| formula | symmetry | case | method | result |
|---|---|---|---|---|
| Ag12CuIn3 | P4/mmm | neutral Ag vacancy (site 2 of 5), 32-atom cell | DFT-r2SCAN | DOS within ~0.4 eV of E_F 0.306 states/eV per atom |
| RbLi2YCl6 | #148 | neutral Li_i, pure-element reservoirs, 40-atom supercell | DFT-r2SCAN | E_f 1.27 eV |
| NbSn2S4Se2 | C2/m | neutral Se vacancy, 27-atom cell | HSE06+D3(BJ) | DOS within ~0.4 eV of E_F 0.210 states/eV per atom |
| Hf3Si2 | #127 | - | HISS | DOS within ~0.4 eV of E_F 0.464 states/eV per atom |
| ScInTe3 | #9 | Lu_Sc, substitution level 1/6 | r2SCAN+rVV10 | lattice parameter along the a axis 4.295 angstrom; cell length b 21.89 angstrom; c lattice constant 7.086 angstrom; average distance from the impurity site to the 6 nearest atoms 3.019 angstrom; relative change in mean atomic volume 0.909 % |
| Zr2PdNiCu2Ga2 | #115 | neutral Ni_Ga, simulation box of 32 atoms | DFT-PBEsol | DOS within ~0.4 eV of E_F 0.482 states/eV per atom |
| Al5P3As2 | #5 | - | PET-MAD-S 1.6 (machine-learned potential) | K_0 74 GPa |
| KLiO | Cmce | (001) surface, 12.8 Å film | HLE16 | ionization energy 4.72 eV |
| BaAu3Si | #12 | Hf_Ba, substitution level 1/6 | DFT-r2SCAN | substitution energy 2.41 eV |
| WAl | P4/nmm | (110) surface, 11.5 Å film | SOGGA | DOS within ~0.2 eV of E_F 0.465 states/eV per atom |
| WCu4Al3 (110) surface | #123 | 3.9-Å-thick slab | DFT-HSE06 | DOS within ~0.2 eV of E_F 0.297 states/eV per atom |
| Mg2Cd3Se5 | Cm | - | DFT-r2SCAN | lattice parameter along the a axis 14.21 angstrom; cell length b 12.87 angstrom; c lattice constant 10.48 angstrom |
| BaSr3Sb2O (100) surface | #107 | 9.9-Å-thick slab | TASK | calculated energy band gap 1.29 eV |
| Ca2Ni3ZnSi4 | #115 | neutral V_Si (site 1 of 3), pure-element reservoirs, 30-atom supercell | SevenNet-0 (machine-learned potential) | E_f 1.74 eV |
| YPdBC (100) surface | #129 | 11.1-Å-thick slab | BEEF-vdW | DOS within ~0.2 eV of E_F 0.247 states/eV per atom |
| CsRbAgSb | #11 | neutral V_Cs, simulation box of 32 atoms | DD-r2SCANH | calculated largest gap near E_F 1.465 eV; total spin magnetic moment of the cell 1 μB; largest single-site spin moment (m_max) 0.252 μB |